First-principles data

## In5AlAs2Sb4 (P3m1)
DFT (LDA) results
remark: doubtful: it includes the strain energy of another functional's geometry
enthalpy of formation: -0.11 eV atom⁻¹

## cubic AuCaSrSb (F-43m)
DFT (LDA) results
harmonic mean of the directional hole effective masses: 0.084 m_0
G_VRH: 23.29 GPa
aggregate Young's modulus Y (VRH): 60.85 GPa
elastic stiffness c11: 100.1 GPa
elastic stiffness c12: 28.63 GPa